1. Ag at the Σ7 (321)[-111] symmetric tilt grain boundary in bcc Mo, substituting for Mo 2.3 Å from the boundary plane, one solute atom per 0.93 nm²: r2SCAN (remark: this method missed its lab check) energy change on moving the solute from a substitutional site in bulk Mo to the segregation site -0.46 eV